First-principles data

monoclinic CaTeO4 [P2/c, no. 13] by r2SCAN with spin–orbit coupling => spin splitting of the valence band 0.00 meV, VB spin-splitting coefficient α 0.00 eV Å, conduction-band spin splitting 0.00 meV, conduction-band spin-splitting constant α 0.00 eV Å